First-principles data

| Formula | System | Functional | Remark | Result |
|---|---|---|---|---|
| F substituting for S in free-standing monolayer GaS | - | dielectric-dependent range-separated hybrid r2SCAN | - | most positive stable charge state 1 e; minimum stable charge state -1 e |
| gaseous GeH3(CF3) | name: (trifluoromethyl)germane | binary-encounter-Bethe (BEB) theory on Hartree-Fock orbitals with an ωB97M-V threshold | not checked against measurements | electron-impact total ionization cross section (TICS) at 100 eV 8.07 Å²; electron-impact total ionization cross section (TICS) at 200 eV 6.98 Å²; electron-impact total ionization cross section (TICS) at 500 eV 4.42 Å²; electron-impact total ionization cross section (TICS) at 1000 eV 2.77 Å² |
| gas-phase dissociative ionization e⁻ + RhCp(CO)(PH3) → RhCp(PH3) + CO⁺ + 2 e⁻ | - | B2GP-PLYP-D3(BJ)//ωB97X-D3(BJ) | not checked against measurements; a ground state's spin is unsure | reaction threshold energy from thermochemistry at 0 K 16.90 eV |
| electron-induced heterolytic dissociation CF3CO → CF3⁻ + CO⁺ in the gas phase | parent molecule: trifluoroacetyl radical | ωB97M-V//ωB97X-D3(BJ) | not checked against measurements | reaction threshold energy from thermochemistry at 0 K 12.65 eV |